Relaxed structures from a DFT study of interstitial As in MgZn7Se8 (F-43m)

They can include metastable forms and reference structures, such as a clean host or a free molecule. Learned potentials proposed many of the starting structures, and made any amorphous part.

A periodic cell (AsMg8Se64Zn56, charge +3), relaxed in r2SCAN:
129
Lattice="-11.4043 0 11.4043 0 11.4043 11.4043 -11.4043 11.4043 0" pbc="T T T"
Zn -2.989 2.985 0.048
Mg -5.726 5.736 0.012
As -0.875 1.015 1.014
Zn -5.74 2.887 2.887
Zn -8.535 5.685 2.875
Zn -2.875 5.736 2.875
Zn -11.282 8.5 2.906
Zn -5.685 8.544 2.865
Zn -8.512 11.274 2.895
Zn -2.988 0.051 2.983
Se -4.27 4.28 4.281
Se -7.126 7.133 4.284
Se -9.982 9.978 4.323
Se -12.815 12.837 4.299
Mg -5.725 0.01 5.737
Zn -8.534 2.876 5.684
Zn -2.874 2.875 5.735
Mg -11.414 5.707 5.708
Zn -5.715 5.696 5.695
Mg -0.04 5.686 5.688
Zn -8.534 8.535 5.733
Zn -2.875 8.533 5.692
Zn -14.232 8.55 5.733
Mg -5.748 11.405 5.661
Zn -8.538 14.235 5.727
Zn -11.406 11.409 5.759
Se -7.127 4.283 7.135
Se -4.282 7.128 7.128
Se -12.835 9.983 7.146
Se -9.976 12.843 7.144
Se -9.956 7.165 7.165
Se -7.162 9.965 7.172
Se -15.644 12.861 7.166
Se -12.86 15.65 7.179
Zn -3.06 11.339 8.326
Zn -11.28 2.909 8.496
Zn -5.684 2.867 8.541
Zn -14.234 5.736 8.547
Zn -8.534 5.735 8.533
Zn -2.876 5.693 8.53
Zn -5.746 8.517 8.516
Zn -17.095 8.558 8.556
Zn -11.398 8.567 8.563
Zn -14.26 11.415 8.573
Zn -8.571 11.409 8.57
Zn -11.409 14.254 8.577
Zn -5.739 14.271 8.581
Zn -8.504 17.065 8.571
Se -9.983 4.323 9.979
Se -12.835 7.146 9.982
Se -7.161 7.171 9.965
Se -15.685 9.98 9.98
Se -9.95 9.953 9.953
Se -4.267 9.985 9.984
Se -18.523 12.809 9.953
Se -7.138 12.837 9.986
Se -12.863 12.865 9.953
Se -15.642 15.661 9.957
Se -9.978 15.689 9.978
Se -12.777 18.588 9.957
Mg -1.135 10.125 10.126
Zn -8.507 2.899 11.268
Zn -3.057 8.327 11.331
Mg -5.747 5.661 11.406
Zn -11.407 5.763 11.407
Zn -14.261 8.576 11.412
Zn -8.569 8.571 11.406
Zn -17.093 11.408 11.405
Mg -11.412 11.407 11.41
Zn -5.752 11.438 11.435
Zn -14.254 14.249 11.401
Zn -8.573 14.268 11.424
Zn -11.381 17.086 11.434
Zn -8.568 19.951 11.393
Se -12.816 4.297 12.837
Se -9.977 7.145 12.842
Se -18.525 9.953 12.811
Se -7.138 9.988 12.836
Se -21.354 12.836 12.833
Se -15.678 12.828 12.829
Se -4.303 12.844 12.845
Se -12.825 15.675 12.825
Se -9.953 18.519 12.828
Se -12.826 21.4 12.808
Se -15.644 7.166 12.861
Se -12.866 9.952 12.867
Se -9.951 12.863 12.864
Se -18.609 15.602 12.863
Se -7.162 15.653 12.861
Se -15.688 18.517 12.916
Zn -8.54 5.729 14.233
Zn -14.256 11.404 14.248
Zn -17.1 14.243 14.237
Zn -11.41 8.579 14.254
Zn -5.736 8.585 14.266
Zn -8.572 11.425 14.267
Zn -11.389 14.256 14.255
Zn -14.219 17.069 14.274
Zn -22.774 14.378 14.375
Se -18.609 12.864 15.601
Se -12.861 18.593 15.622
Se -12.86 7.177 15.653
Se -15.642 9.957 15.662
Se -9.979 9.978 15.691
Se -12.826 12.824 15.676
Se -7.161 12.859 15.655
Se -21.292 15.688 15.688
Se -15.683 15.672 15.67
Se -9.954 15.655 15.657
Se -18.506 18.52 15.664
Se -15.673 21.323 15.691
Zn -8.503 8.573 17.06
Zn -11.383 11.435 17.086
Zn -14.22 14.28 17.064
Zn -17.082 17.111 17.104
Se -9.954 12.826 18.52
Se -15.693 12.921 18.514
Se -18.507 15.668 18.518
Se -21.243 18.463 18.462
Se -15.672 18.532 18.531
Se -12.78 9.956 18.594
Se -12.863 15.622 18.593
Se -18.577 21.337 18.58
Zn -22.507 19.851 19.85
Zn -8.568 11.394 19.949
Se -15.675 15.691 21.322
Se -18.575 18.58 21.339
Se -12.82 12.805 21.402
Se -21.398 21.385 21.387

A periodic cell (AsMg8Se64Zn56, atomic moments summing to 0.6 μB), relaxed in r2SCAN:
129
Lattice="-11.4043 0 11.4043 0 11.4043 11.4043 -11.4043 11.4043 0" pbc="T T T"
Zn -2.859 2.856 0.017
Zn -11.297 8.674 2.814
Zn -8.585 11.38 2.828
Zn -2.86 0.018 2.868
Zn -5.716 2.868 2.871
Zn -0.009 2.85 2.855
Zn -8.571 5.718 2.867
Zn -2.861 5.71 2.865
Zn -5.709 8.55 2.853
Se -4.288 4.289 4.292
Se -7.137 7.136 4.288
Se -9.948 10.018 4.312
Se -12.844 12.843 4.292
Mg -5.705 0.005 5.712
Zn -8.564 2.861 5.722
Zn -2.866 2.872 5.718
Mg -11.398 5.713 5.743
Zn -5.713 5.719 5.718
Zn -8.543 8.57 5.727
Zn -2.857 8.556 5.715
Zn -11.428 11.415 5.717
Zn -8.58 14.249 5.71
Mg -11.409 17.105 5.714
Se -7.133 4.283 7.144
Se -4.286 7.139 7.143
Se -12.843 9.966 7.134
Se -9.999 12.824 7.145
Se -9.917 7.169 7.188
Se -7.143 9.963 7.177
Se -15.653 12.869 7.169
Se -12.877 15.661 7.177
Zn -14.257 11.403 8.548
Zn -5.708 2.856 8.559
Zn -8.534 5.715 8.588
Zn -2.863 5.723 8.567
Zn -11.406 8.553 8.558
Zn -5.709 8.569 8.575
Zn -0.029 8.568 8.578
Zn -19.938 11.388 8.563
Zn -8.558 11.409 8.563
Zn -2.878 11.417 8.563
Zn -11.419 14.263 8.557
Zn -8.63 17.137 8.626
Zn -11.313 2.783 8.673
Se -12.861 12.849 9.943
Se -9.963 4.299 10.013
Se -12.853 7.122 9.962
Se -7.13 7.158 9.982
Se -9.939 9.937 9.951
Se -15.679 9.962 9.961
Se -4.284 9.99 9.995
Se -18.533 12.824 9.98
Se -7.12 12.827 9.984
Se -15.653 15.653 9.95
Se -9.997 15.665 10.005
Se -12.855 18.548 10.002
Zn -8.605 2.818 11.374
Zn -11.437 5.708 11.404
Zn -14.268 8.538 11.394
Zn -8.548 8.55 11.414
Zn -19.941 8.565 11.388
Zn -2.879 8.569 11.427
Zn -17.107 11.372 11.372
Mg -11.398 11.399 11.409
Zn -5.704 11.414 11.424
Mg -0.022 11.384 11.404
Zn -14.244 14.269 11.373
Zn -8.542 14.252 11.417
Mg -17.095 17.081 11.448
Zn -11.38 17.134 11.378
Mg -5.715 17.105 11.411
Se -12.844 4.278 12.845
Se -10.008 7.135 12.82
Se -12.871 9.931 12.845
Se -18.53 9.976 12.827
Se -7.114 9.969 12.841
Se -15.645 12.776 12.777
Se -18.665 15.635 12.789
Se -12.753 15.656 12.758
Se -9.959 18.555 12.818
Se -15.656 7.156 12.868
Se -21.383 12.846 12.857
Se -9.928 12.849 12.869
Se -4.287 12.842 12.851
Se -7.173 15.657 12.882
Se -15.627 18.542 12.909
Se -12.881 21.365 12.872
Zn -17.269 14.024 14.035
Zn -13.917 17.293 14.109
Zn -8.589 5.711 14.246
Zn -11.429 8.549 14.254
Zn -14.257 11.361 14.258
Zn -8.535 11.398 14.269
Zn -11.379 14.251 14.263
Zn -17.102 19.958 14.29
Se -18.646 12.792 15.647
As -16.718 15.698 15.605
Se -12.871 7.161 15.664
Se -15.655 9.937 15.655
Se -10.013 9.997 15.663
Se -12.756 12.735 15.654
Se -7.166 12.87 15.667
Se -21.358 15.645 15.65
Se -9.958 15.654 15.667
Se -18.688 18.67 15.667
Se -12.673 18.742 15.652
Se -15.647 21.353 15.661
Se -14.522 16.115 16.12
Zn -8.648 8.635 17.141
Mg -17.102 11.417 17.095
Zn -11.381 11.369 17.138
Zn -14.256 19.941 17.09
Zn -13.936 14.082 17.28
Zn -17.444 17.274 17.252
Se -15.64 12.896 18.55
Se -15.713 18.51 18.515
Se -12.853 9.984 18.553
Se -9.961 12.807 18.555
Se -18.665 15.672 18.649
Se -21.39 18.585 18.591
Se -18.566 21.348 18.568
Se -12.692 15.614 18.746
Zn -14.267 17.074 19.934
Zn -17.094 19.95 19.94
Zn -17.116 14.283 19.968
Se -18.561 18.573 21.349
Se -12.882 12.845 21.378
Se -15.652 15.646 21.36
Se -21.353 21.353 21.353

A periodic cell (AsMg8Se64Zn56, charge +2, atomic moments summing to 0.6 μB), relaxed in r2SCAN:
129
Lattice="-11.4043 0 11.4043 0 11.4043 11.4043 -11.4043 11.4043 0" pbc="T T T"
Mg -0.02 0.007 0.012
Zn -1.193 2.887 2.82
Zn -8.555 5.7 2.866
Zn -3.058 5.862 2.936
Zn -5.726 8.579 2.887
Zn -8.391 11.284 3.02
Se -4.323 4.277 4.305
Se -7.132 7.128 4.292
Se -9.965 9.949 4.307
Se -13.02 12.697 4.41
Zn -8.558 2.855 5.711
Mg -11.394 5.694 5.705
Zn -5.73 5.725 5.743
Mg -0.031 5.699 5.701
Zn -14.238 8.537 5.716
Zn -8.533 8.525 5.749
Zn -2.838 8.544 5.737
Zn -2.967 2.878 5.811
Zn -11.33 11.357 5.764
Mg -5.628 11.353 5.757
Zn -8.4 14.102 5.831
Se -7.141 4.278 7.148
Se -4.266 7.119 7.144
Se -12.828 9.98 7.134
Se -9.95 7.148 7.18
Se -7.142 9.926 7.184
Se -15.683 12.83 7.202
Se -9.966 12.81 7.17
Se -12.857 15.63 7.158
Zn -5.682 2.884 8.546
Zn -14.245 5.708 8.539
Zn -11.39 8.563 8.548
Zn -5.724 14.223 8.53
Zn -8.543 5.717 8.561
Zn -5.685 8.537 8.575
Zn -17.11 8.555 8.559
Zn -14.243 11.401 8.575
Zn -8.53 11.364 8.585
Zn -2.834 11.378 8.574
Zn -11.407 14.26 8.586
Zn -14.236 17.117 8.56
Zn -8.571 17.117 8.57
Zn -11.399 19.953 8.563
Se -18.466 12.787 9.928
Se -15.616 15.645 9.941
Se -9.972 4.257 9.991
Se -12.839 7.149 9.964
Se -7.152 7.15 9.961
Se -9.946 9.93 9.96
Se -15.67 9.968 9.977
Se -4.265 9.966 9.991
Se -7.131 12.819 9.981
Se -12.853 12.855 9.954
Se -9.974 15.676 9.989
Se -12.812 18.53 9.985
Zn -11.37 5.776 11.336
Zn -3.046 14.176 11.257
Zn -19.758 14.301 11.258
Zn -14.249 8.575 11.407
Zn -8.541 8.552 11.396
Zn -17.066 11.395 11.417
Mg -11.394 11.402 11.414
Zn -5.727 11.371 11.384
Zn -8.555 14.245 11.414
Zn -14.235 14.255 11.41
Mg -17.039 17.133 11.385
Zn -11.402 17.101 11.418
Mg -5.742 17.108 11.399
Zn -14.234 19.956 11.399
Zn -8.569 19.951 11.407
Se -13.231 4.494 12.626
Se -15.729 7.232 12.831
Se -18.522 9.972 12.822
Se -7.138 9.966 12.832
Se -15.649 12.815 12.837
Se -4.322 12.805 12.834
Se -12.821 15.674 12.841
Se -9.976 18.53 12.842
Se -9.975 7.124 12.853
Se -12.853 9.939 12.866
Se -21.082 12.772 12.856
Se -9.943 12.857 12.871
Se -7.17 15.646 12.869
Se -18.482 15.66 12.864
Se -15.615 18.575 12.872
Se -12.854 21.358 12.884
As -10.332 3.594 13.506
Zn -8.364 5.86 14.223
Zn -5.681 8.568 14.228
Zn -2.966 11.297 14.231
Zn -11.413 8.571 14.268
Zn -14.235 11.389 14.275
Zn -8.558 11.403 14.258
Zn -17.025 14.261 14.264
Zn -11.397 14.251 14.264
Zn -5.743 14.253 14.264
Zn -14.233 17.108 14.262
Zn -11.402 19.938 14.263
Se -12.869 7.147 15.641
Se -15.617 9.919 15.661
Se -9.983 9.973 15.686
Se -18.452 12.839 15.687
Se -12.821 12.822 15.692
Se -7.174 12.856 15.66
Se -9.942 15.642 15.655
Se -21.104 15.658 15.738
Se -15.645 15.681 15.705
Se -18.465 18.588 15.731
Se -12.851 18.564 15.661
Se -15.68 21.31 15.687
Zn -8.573 8.572 17.125
Zn -11.407 11.403 17.115
Mg -5.727 11.397 17.116
Zn -14.233 14.238 17.129
Zn -17.065 17.101 17.123
Se -12.817 9.969 18.547
Se -9.983 12.829 18.542
Se -18.523 15.698 18.545
Se -21.36 18.546 18.548
Se -15.669 18.539 18.549
Se -15.615 12.851 18.597
Se -12.852 15.649 18.578
Se -18.578 21.341 18.578
Zn -8.57 11.393 19.944
Zn -11.409 14.251 19.948
Se -15.721 15.679 21.28
Se -18.584 18.578 21.345
Se -12.862 12.875 21.373
Se -21.357 21.369 21.372

A periodic cell (AsMg4Se32Zn28, charge -1), relaxed in r2SCAN with forces of up to 0.24 eV/Å left:
65
Lattice="0 11.4043 0 -11.4043 0 0 0 0 11.4043" pbc="T T T"
Mg -0.033 0.011 0.003
Zn -0.015 5.735 0.034
Zn -8.583 8.53 -0.001
Zn -2.933 2.877 0.117
Mg -5.692 5.706 0.083
Zn -2.87 8.592 0.053
Se -4.379 1.161 1.153
Se -7.331 4.298 1.407
Se -1.419 4.368 1.446
Se -10.011 7.18 1.447
Se -7.192 9.96 1.431
Se -10.012 1.481 1.479
Se -4.241 7.2 1.518
Se -1.497 10.022 1.493
Zn -6.161 2.585 2.589
Zn -11.362 8.699 2.826
Zn -8.647 11.384 2.836
Zn -2.938 0.121 2.877
Zn -0.076 2.884 2.89
Zn -8.647 5.741 2.898
Zn -5.729 8.577 2.888
Zn -2.75 5.895 2.983
Se -4.073 3.177 3.254
Se -7.354 1.418 4.299
Se -10.018 4.288 4.287
Se -7.194 7.168 4.292
Se -1.305 7.391 4.298
Se -9.974 10.021 4.327
Se -4.271 9.991 4.264
Se -1.405 1.437 4.37
As -3.843 4.875 4.864
Zn -11.403 0.025 5.742
Mg -5.69 0.109 5.687
Zn -5.825 5.742 5.748
Zn -8.568 8.595 5.739
Zn -2.856 8.616 5.742
Zn -8.654 2.9 5.756
Mg -0.044 5.773 5.762
Zn -2.754 2.982 5.883
Se -7.143 9.996 7.148
Se -10.008 1.446 7.188
Se -4.239 1.527 7.197
Se -7.196 4.293 7.175
Se -9.938 7.213 7.213
Se -4.271 7.197 7.188
Se -1.434 10.033 7.183
Se -1.304 4.298 7.372
Zn -5.732 8.562 8.542
Zn -8.576 11.397 8.531
Zn -2.874 0.053 8.592
Zn -5.725 2.883 8.588
Zn -8.574 5.735 8.603
Zn -2.853 5.741 8.603
Zn -0.026 8.582 8.588
Zn -11.364 2.833 8.698
Se -4.274 9.923 9.919
Se -7.188 1.43 9.959
Se -1.498 1.496 10.014
Se -9.98 4.324 10.028
Se -4.265 4.273 9.984
Se -7.147 7.17 9.979
Se -1.437 7.18 10.03
Se -9.948 9.965 9.963
Zn -5.83 11.225 11.229
Zn -8.641 2.832 11.388

A periodic cell (AsMg8Se64Zn56, charge -1), relaxed in r2SCAN:
129
Lattice="-11.4043 0 11.4043 0 11.4043 11.4043 -11.4043 11.4043 0" pbc="T T T"
Zn -0.034 2.832 2.828
Zn -2.865 5.708 2.847
Zn -11.326 8.636 2.816
Zn -8.621 11.348 2.803
Zn -8.557 5.715 2.859
Se -4.286 4.279 4.275
Se -7.125 7.139 4.279
Se -9.965 9.997 4.305
Se -12.853 12.825 4.274
Zn -8.556 2.863 5.706
Zn -2.869 2.854 5.704
Mg -11.381 5.726 5.724
Zn -5.707 5.714 5.705
Mg -0.043 5.7 5.7
Zn -14.23 8.569 5.72
Zn -8.521 8.584 5.719
Zn -2.877 8.572 5.694
Zn -11.417 11.417 5.71
Zn -8.629 14.26 5.7
Se -7.127 4.285 7.132
Se -4.291 7.138 7.132
Se -7.119 9.996 7.148
Se -9.906 7.192 7.177
Se -12.818 10.003 7.152
Se -10.006 12.83 7.151
Se -15.659 12.859 7.158
Se -12.89 15.645 7.168
Zn -0.029 8.532 8.53
Zn -8.538 11.417 8.55
Zn -8.581 17.086 8.537
Zn -11.324 2.817 8.636
Zn -5.711 2.849 8.554
Zn -14.232 5.729 8.554
Zn -8.526 5.735 8.565
Zn -2.88 5.705 8.566
Zn -11.387 8.57 8.559
Zn -5.716 8.573 8.561
Zn -14.251 11.43 8.568
Zn -11.433 14.256 8.576
Se -15.661 9.88 9.878
Se -18.582 12.796 9.917
Se -9.958 4.312 9.989
Se -12.816 7.155 9.994
Se -7.128 7.163 9.98
Se -9.926 9.961 9.95
Se -4.279 9.986 9.979
Se -7.118 12.843 9.977
Se -12.877 12.879 9.974
Se -15.661 15.631 9.959
Se -9.98 15.671 9.976
Se -12.842 18.522 9.973
Zn -17.228 11.181 11.182
Zn -8.619 2.808 11.343
Zn -11.413 5.714 11.406
Zn -2.87 8.543 11.395
Zn -14.247 8.573 11.418
Zn -8.542 8.564 11.405
Mg -11.407 11.408 11.406
Zn -5.707 11.411 11.402
Mg -0.022 11.368 11.37
Zn -8.555 14.256 11.409
Zn -11.402 17.086 11.403
Zn -8.58 19.904 11.359
Zn -14.328 14.235 11.5
Mg -17.085 17.074 11.458
Se -15.777 12.515 12.509
Se -12.85 4.276 12.819
Se -10.006 7.158 12.822
Se -18.586 9.914 12.793
Se -7.12 9.985 12.837
Se -21.397 12.837 12.831
Se -4.284 12.836 12.83
Se -18.723 15.666 12.779
Se -12.815 15.722 12.831
Se -9.976 18.524 12.817
Se -12.878 21.354 12.848
Se -15.655 7.16 12.852
Se -12.881 9.978 12.877
Se -9.947 12.871 12.867
Se -7.161 15.653 12.866
Se -15.624 18.563 12.888
Zn -17.528 13.937 13.923
Zn -17.109 8.56 14.242
Zn -11.435 8.58 14.248
Zn -2.868 11.396 14.249
Zn -14.327 11.508 14.24
Zn -8.627 5.715 14.253
Zn -8.556 11.415 14.252
Zn -11.427 14.268 14.266
Zn -5.711 14.258 14.256
Zn -17.103 19.947 14.258
Zn -14.139 17.263 14.367
Se -15.436 14.527 14.609
Se -12.887 7.169 15.643
Se -15.661 9.96 15.627
Se -21.409 15.643 15.635
Se -9.975 9.97 15.667
Se -18.728 12.783 15.652
Se -12.787 12.817 15.729
Se -7.16 12.864 15.653
Se -9.941 15.658 15.653
Se -18.584 18.535 15.656
Se -12.686 18.738 15.69
Se -15.648 21.342 15.654
As -15.235 16.225 16.232
Zn -8.581 8.539 17.086
Zn -11.385 11.396 17.092
Mg -17.076 11.479 17.054
Zn -17.213 17.116 17.117
Mg -17.111 22.798 17.104
Zn -14.121 14.354 17.259
Se -12.839 9.972 18.522
Se -9.968 12.821 18.527
Se -18.587 15.652 18.532
Se -21.372 18.548 18.549
Se -15.663 18.558 18.55
Se -18.574 21.321 18.536
Se -15.621 12.891 18.56
Se -12.682 15.69 18.738
Zn -14.268 11.403 19.94
Zn -8.577 11.365 19.907
Zn -17.096 14.267 19.938
Zn -17.116 19.914 19.912
Se -15.645 15.66 21.336
Se -18.572 18.533 21.319
Se -21.365 21.319 21.318
Se -12.874 12.848 21.353
Zn -14.269 14.256 22.79
Mg -17.109 17.102 22.798

A periodic cell (AsMg4Se32Zn28, charge -1), relaxed in r2SCAN with forces of up to 0.27 eV/Å left:
65
Lattice="0 11.4043 0 -11.4043 0 0 0 0 11.4043" pbc="T T T"
Se -1.478 4.449 1.222
Se -4.33 1.443 1.342
Se -9.974 1.474 1.415
Se -7.196 4.27 1.393
Se -9.979 7.143 1.36
Se -4.295 7.205 1.377
Se -1.453 9.886 1.386
Se -7.145 10 1.384
Zn -0.117 2.928 2.671
Zn -8.583 0.028 2.824
Zn -5.73 2.886 2.793
Zn -8.58 5.72 2.8
Zn -2.912 5.728 2.76
Zn -5.745 8.55 2.803
Zn -0.027 8.497 2.809
Zn -2.885 11.249 2.786
As -2.048 1.852 3.619
Se -9.951 4.268 4.126
Se -7.181 1.477 4.199
Se -4.435 4.443 4.208
Se -1.488 7.132 4.196
Se -7.177 7.159 4.211
Se -9.934 9.883 4.207
Se -4.284 9.882 4.214
Se -0.43 1.681 5.334
Mg -5.699 0.019 5.641
Zn -2.973 2.933 5.581
Mg -0.019 5.65 5.647
Zn -8.649 2.813 5.663
Zn -5.807 5.777 5.669
Zn -8.546 8.519 5.678
Zn -2.886 8.49 5.663
Zn -11.133 11.016 5.961
Se -4.257 1.484 7.103
Se -7.167 4.286 7.062
Se -1.543 4.306 7.144
Se -9.954 7.133 7.113
Se -4.329 7.133 7.102
Se -7.134 9.928 7.108
Se -1.474 9.86 7.155
Se -9.708 1.367 7.37
Zn -0.025 2.814 8.422
Zn -2.846 0.034 8.491
Zn -5.731 2.871 8.481
Zn -8.566 5.675 8.519
Zn -2.881 5.744 8.522
Zn -11.387 8.506 8.534
Zn -5.7 8.568 8.523
Zn -8.371 11.303 8.691
Se -1.47 1.476 9.896
Se -10.018 4.281 9.915
Se -4.285 4.267 9.874
Se -7.178 7.171 9.887
Se -1.459 7.171 9.919
Se -9.951 9.923 9.931
Se -4.287 10.014 9.925
Se -7.08 1.468 9.997
Zn -2.892 2.884 11.344
Mg -5.73 5.708 11.343
Zn -11.399 5.78 11.287
Zn -2.883 8.568 11.336
Zn -5.708 0.022 11.37
Mg -0.023 0.01 11.365
Zn -8.596 2.87 11.362
Zn -8.548 8.552 11.373

A periodic cell (AsMg8Se64Zn56, charge -1), relaxed in r2SCAN:
129
Lattice="-11.4043 0 11.4043 0 11.4043 11.4043 -11.4043 11.4043 0" pbc="T T T"
Zn -8.522 8.522 0.037
Zn -2.853 5.66 2.844
Zn -11.401 14.241 2.845
Zn -8.549 5.696 2.858
Zn -5.698 8.51 2.859
Se -4.284 4.243 4.27
Se -7.132 7.115 4.279
Se -9.978 9.976 4.266
Se -12.832 12.817 4.268
Zn -5.721 5.672 5.695
Zn -8.562 8.547 5.699
Zn -2.844 8.484 5.701
Zn -11.404 11.399 5.697
Zn -14.257 14.24 5.7
Mg -11.383 17.078 5.719
Se -7.155 4.253 7.102
Se -9.964 7.145 7.136
Se -4.296 7.094 7.121
Se -7.161 9.949 7.139
Se -12.834 9.976 7.122
Se -9.978 12.822 7.121
Se -15.646 12.849 7.161
Se -12.861 15.626 7.163
Zn -5.712 2.856 8.529
Zn -8.57 5.685 8.533
Zn -2.858 5.69 8.542
Zn -11.405 8.545 8.538
Zn -5.717 8.546 8.535
Zn -8.557 11.392 8.543
Zn -5.684 14.232 8.546
Zn -14.255 5.719 8.566
Zn -17.071 8.524 8.581
Zn -14.249 11.402 8.563
Zn -11.4 14.241 8.563
Zn -8.528 17.078 8.575
Zn -11.366 19.903 8.593
Zn -19.739 11.283 8.769
Se -9.999 4.251 9.946
Se -7.179 7.156 9.923
Se -9.961 9.947 9.937
Se -4.284 9.99 9.936
Se -15.666 15.652 9.92
Se -12.821 7.123 9.979
Se -15.658 9.958 9.995
Se -7.133 12.819 9.963
Se -12.867 12.862 9.958
Se -9.969 15.667 9.98
Se -12.854 18.547 9.954
Se -18.441 12.855 10.065
Zn -11.384 17.179 11.332
Zn -8.567 2.86 11.39
Zn -11.402 5.672 11.381
Mg -5.715 5.703 11.386
Zn -14.243 8.516 11.409
Zn -8.567 8.548 11.385
Zn -2.865 8.583 11.376
Zn -17.08 11.377 11.428
Mg -11.417 11.398 11.426
Zn -5.718 11.386 11.382
Zn -8.549 14.231 11.412
Zn -2.852 14.226 11.381
Zn -14.28 14.275 11.406
Mg -5.693 17.073 11.411
Se -12.876 15.849 12.68
Se -12.83 4.243 12.816
Se -9.978 7.097 12.807
Se -7.161 9.989 12.815
Se -15.718 12.825 12.787
Se -4.285 12.807 12.815
Se -18.582 15.654 12.845
Se -9.967 18.53 12.834
Se -15.686 18.617 12.818
Se -15.642 7.126 12.865
Se -12.844 9.875 12.857
Se -18.511 9.958 12.85
Se -21.342 12.852 12.858
Se -9.958 12.867 12.866
Se -7.157 15.63 12.859
Se -12.864 21.351 12.85
Zn -11.496 14.35 14.106
Zn -8.557 5.693 14.248
Zn -5.721 8.582 14.234
Zn -14.278 11.285 14.234
Zn -2.859 11.395 14.244
Zn -5.719 14.226 14.246
Zn -17.094 14.277 14.231
Zn -14.296 17.161 14.213
Zn -11.411 19.954 14.247
Zn -11.401 8.487 14.256
Zn -19.942 11.405 14.257
Zn -8.58 11.419 14.273
As -13.404 13.277 15.096
Se -12.855 7.099 15.649
Se -18.545 12.863 15.638
Se -21.342 15.627 15.646
Se -9.936 15.65 15.591
Se -15.822 15.85 15.639
Se -12.869 18.564 15.638
Se -15.655 21.35 15.642
Se -15.652 9.869 15.663
Se -9.905 9.851 15.665
Se -7.171 12.842 15.657
Se -18.552 18.552 15.652
Se -11.796 13.091 16.804
Zn -14.375 14.361 17.023
Mg -17.075 11.401 17.087
Zn -19.94 14.243 17.105
Zn -8.643 14.178 17.114
Mg -11.421 17.054 17.081
Zn -17.178 17.181 17.124
Zn -19.915 19.908 17.138
Zn -14.259 19.954 17.096
Mg -17.113 22.796 17.116
Zn -11.071 11.016 17.431
Se -15.633 12.871 18.541
Se -18.526 15.667 18.539
Se -15.678 18.538 18.539
Se -12.837 9.839 18.6
Se -12.918 15.684 18.588
Se -21.323 18.528 18.586
Se -18.513 21.297 18.593
Se -9.671 12.722 18.83
Zn -14.228 11.415 19.915
Zn -11.397 14.181 19.856
Se -12.849 12.842 21.33
Se -15.648 15.631 21.351
Se -18.546 18.543 21.366
Se -21.317 21.294 21.4
Mg -22.795 22.799 22.797

A periodic cell (AsMg4Se32Zn28, charge -1), relaxed in r2SCAN with forces of up to 0.19 eV/Å left:
65
Lattice="0 11.4043 0 -11.4043 0 0 0 0 11.4043" pbc="T T T"
Zn -5.777 0.018 0.035
Zn -2.815 2.836 0.001
Zn -8.555 8.591 0.03
As -10.66 2.235 1.021
Se -9.104 0.417 1.125
Se -4.275 1.423 1.431
Se -1.493 4.358 1.419
Se -9.975 7.12 1.432
Se -4.193 7.131 1.411
Se -7.156 4.266 1.48
Se -6.916 9.761 1.47
Se -1.449 9.965 1.463
Zn -5.719 2.824 2.84
Zn -2.882 5.714 2.842
Zn -11.397 8.555 2.84
Zn -2.834 0.015 2.857
Zn -8.564 5.693 2.882
Zn -5.564 8.412 2.901
Zn -0.013 2.899 3.088
Zn -8.351 11.133 3.175
Se -1.472 7.162 4.231
Se -7.138 1.474 4.322
Se -4.288 4.272 4.264
Se -7.104 7.113 4.309
Se -4.209 9.93 4.258
Se -1.466 1.427 4.364
Se -9.906 4.288 4.371
Se -10.029 9.923 4.394
Zn -2.896 2.87 5.733
Zn -5.682 5.68 5.715
Mg -0.043 5.719 5.725
Zn -8.52 8.548 5.736
Zn -2.842 8.529 5.72
Mg -5.687 11.374 5.715
Zn -0.03 0.013 5.779
Zn -8.542 2.849 5.8
Se -4.294 1.478 7.145
Se -7.098 4.298 7.145
Se -4.287 7.133 7.14
Se -9.964 7.19 7.103
Se -1.468 9.972 7.138
Se -9.994 1.435 7.171
Se -1.502 4.259 7.167
Se -7.159 9.958 7.19
Zn -2.93 0.007 8.514
Zn -8.531 5.802 8.459
Zn -0.021 8.529 8.509
Zn -8.561 0.016 8.613
Zn -5.715 2.849 8.578
Zn -0.038 2.876 8.583
Zn -2.881 5.706 8.581
Zn -5.701 8.563 8.585
Se -9.999 4.457 9.796
Se -1.535 1.419 9.857
Se -7.169 7.175 9.942
Se -9.982 9.878 9.872
Se -7.145 1.506 9.979
Se -4.245 4.231 9.955
Se -1.45 7.156 9.96
Se -4.302 10.007 9.99
Mg -11.397 0.018 11.378
Zn -8.663 3.039 11.387
Mg -5.711 5.702 11.392
Zn -0.025 5.713 11.376
Zn -2.842 8.594 11.391
